When V<sub>6</sub>AlSn (Pm-3, cubic) is calculated with HSE06, the density of states within about 0.4 eV of the Fermi energy is 1.012 states/eV per atom.
When a neutral Mo vacancy in TiV2MoN4 (P3m1) (32-atom cell) is calculated with LDA, the density of states within about 0.4 eV of the Fermi energy is 0.499 states/eV per atom.